crystal, symmetry, system, functional, result
AgB, P63/mmc, -, r2SCAN, N(E) within ~0.2 eV of EF 0.215 states/eV per atom; avg. Fermi velocity vF 6.296 10⁵ m/s
RuW7, Im-3m, +1.6% uniaxial strain along [111], r2SCAN, "N(E) within ~0.2 eV of EF 0.655 states/eV per atom; strain energy 4.355 meV atom⁻¹; σ (uniaxial, tension positive) 5.702 GPa"
La2TiRuO6, P4/mmm, -, LDA, N(E) within ~0.2 eV of EF 0.269 states/eV per atom
Ge1 Pb6 Sn1, "P-42m, tetragonal", "+1.5% biaxial strain parallel to (001), zero out-of-plane strain", TPSS, N(E) within ~0.2 eV of EF 0.265 states/eV per atom
As4 Cd1 Ge1 N2, "P-6m2, hexagonal", -, r²SCAN+rVV10, N(E) within ~0.2 eV of EF 0.402 states/eV per atom
Ge2 Hf1 Si2 Ti1, "F222, orthorhombic", +1.6% equibiaxial strain in (010), SCAN, N(E) within ~0.2 eV of EF 0.348 states/eV per atom
C2 Hf1 Zr1, "R-3m, rhombohedral", -, optB88-vdW, N(E) within ~0.2 eV of EF 0.144 states/eV per atom
Au3 In3 Ti2, "Amm2, orthorhombic", keeping the Hf2Au3In3 lattice, PBEsol, N(E) within ~0.2 eV of EF 0.690 states/eV per atom